First-principles data

compound  space group  case  method  remark  result
theta-Al2O3  -  Al monovacancy (V_Al), charge -2, spin 1/2, on the Al site with 4 O at a mean 1.77 Å, about Cs symmetry, nucleus: O with 2 Al at 1.89 to 1.90 Å, with the most spin  HSE06  -  a_iso(¹⁷O) -47.9 MHz; anisotropic part b of the ¹⁷O hyperfine interaction (A∥ = a_iso + 2b) -133 MHz; C_Q(¹⁷O) -15.5 MHz; EFG asymmetry (V_xx − V_yy)/V_zz 0.24; Voronoi spin population of the atom 0.901 electrons; s contribution to the site's PAW-sphere spin magnetisation 0.013 electrons
alpha-quartz SiO2  P3221  Ir on Si's site, charge -3, spin 1, about C1 symmetry, nucleus: O with 2 Si at 1.61 Å, 3.37 Å from the atom with the most spin  HSE06  the ground state is unsure  a_iso(¹⁷O) -4.60 MHz; anisotropic part b of the ¹⁷O hyperfine interaction (A∥ = a_iso + 2b) -0.78 MHz; C_Q(¹⁷O) -5.76 MHz; EFG asymmetry (V_xx − V_yy)/V_zz 0.17; Voronoi spin population of the atom 0.021 electrons; s contribution to the site's PAW-sphere spin magnetisation 0.001 electrons
monoclinic HfO2  P21/c  In on Hf's site, charge 0, spin 1/2, about C1 symmetry, nucleus: O with 3 Hf at 2.09 to 2.15 Å and 1 O at 2.33 Å, 2.33 Å from the atom with the most spin  HSE06  a lower, rearranged state exists  a_iso(¹⁷O) -46.1 MHz; anisotropic part b of the ¹⁷O hyperfine interaction (A∥ = a_iso + 2b) -48.7 MHz; C_Q(¹⁷O) -4.52 MHz; EFG asymmetry (V_xx − V_yy)/V_zz 0.31; Voronoi spin population of the atom 0.296 electrons; s contribution to the site's PAW-sphere spin magnetisation 0.008 electrons
monoclinic ZrO2  P21/c  N on O's site, charge 0, spin 1/2, on the O site with 3 Zr at a mean 2.09 Å, about C1 symmetry, nucleus: O with 3 Zr at 2.05 to 2.15 Å, 2.83 Å from the atom with the most spin  DD-PBE0 on HSE06 geometries  this charge is never the stable one  a_iso(¹⁷O) -5.36 MHz; anisotropic part b of the ¹⁷O hyperfine interaction (A∥ = a_iso + 2b) -4.35 MHz; Voronoi spin population of the atom 0.026 electrons
4H-SiC  P63mc  O incorporated on the C sublattice (O_C), 4H polytype, charge +1, spin 1/2, on the hexagonal site of C, about Cs symmetry, nucleus: O with 3 Si at 1.83 to 1.85 Å, part of the defect, 2.6 Å from the atom with the most spin  HSE06  -  a_iso(¹⁷O) -199 MHz; anisotropic part b of the ¹⁷O hyperfine interaction (A∥ = a_iso + 2b) -8.38 MHz; C_Q(¹⁷O) 6.13 MHz; EFG asymmetry (V_xx − V_yy)/V_zz 0.06; Voronoi spin population of the atom 0.107 electrons; s contribution to the site's PAW-sphere spin magnetisation 0.020 electrons
β-Ga2O3  C2/m  Mg incorporated on the Ga sublattice paired with an O monovacancy (Mg_Ga–V_O), charge 0, spin 1/2, on the O site with 3 Ga at a mean 1.91 Å and the Ga site with 6 O at a mean 2.00 Å, about C1 symmetry, nucleus: O with 4 Ga at 1.87 to 2.07 Å, 1.87 Å from the atom with the most spin  DD-PBE0 on HSE06 geometries  this charge is never the stable one  a_iso(¹⁷O) -35.4 MHz; anisotropic part b of the ¹⁷O hyperfine interaction (A∥ = a_iso + 2b) -6.87 MHz; C_Q(¹⁷O) -2.44 MHz; Voronoi spin population of the atom 0.041 electrons
ZrHfO4  Pc  Al incorporated on the Hf sublattice paired with an O monovacancy (Al_Hf–V_O), polar orthorhombic phase, Hf and Zr in alternate (001) planes, charge +2, spin 1/2, on the O site with 2 Hf and 2 Zr at a mean 2.19 Å, about C1 symmetry, nucleus: O with 1 Al at 1.94 Å, 1 Zr at 2.36 Å and 1 Hf at 2.50 Å, with the most spin  DD-PBE0 on HSE06 geometries  -  a_iso(¹⁷O) -42.5 MHz; anisotropic part b of the ¹⁷O hyperfine interaction (A∥ = a_iso + 2b) -113 MHz; C_Q(¹⁷O) -12.1 MHz; Voronoi spin population of the atom 0.738 electrons
α-quartz GeO2  P3121  O monovacancy paired with an O monovacancy (V_O–V_O), charge -1, spin 1/2, about C2 symmetry, nucleus: O with 2 Ge at 1.72 to 1.80 Å, 3.78 Å from the atom with the most spin, mean of 2 alike  r²SCAN on HSE06 geometries  in a test radical the isotropic part was over 25% off the all-electron value  a_iso(¹⁷O) -49.7 MHz; anisotropic part b of the ¹⁷O hyperfine interaction (A∥ = a_iso + 2b) -6.61 MHz